Task: estimate the DFT-r2SCAN result for tetragonal CaPt2ZnGa [I-4m2].
Answer: bare plasma frequency ω_pl 5.94 eV, square root of the mean-square Fermi velocity 8.44 ×10⁵ m/s, ρ_0λ product 12.3 ×10⁻¹⁶ Ω m², plasma frequency along the direction where it is lowest 5.94 eV, ω_p,max 5.96 eV and ρ × λ (best axis) 12.0 ×10⁻¹⁶ Ω m²

Q: What does DFT-r2SCAN give for trigonal RbTl3(SeO4)2 [P-3m1]?
A: The conduction-band effective mass parallel to the ab plane is 0.56 m₀ and the m_e* along c is 0.40 m₀.

Q: What does r²SCAN+rVV10 give for monoclinic Sb3AsS6 [P21/m]?
A: The number of 5s electrons per antimony atom in filled states is 1.9, the occupied Sb 5s band center relative to the valence band maximum is -8.53 eV, the number of 5p electrons per antimony atom in filled states is 2.4, the number of 4s electrons per arsenic atom in filled states is 1.9, the occupied As 4s band center relative to the valence band maximum is -10.77 eV and the number of 4p electrons per arsenic atom in filled states is 2.6.

Task: estimate the r²SCAN+rVV10 result for monoclinic Rb2Hg3Te2 [C2/m].
Answer: energy spacing of the two uppermost valence bands 0.11 eV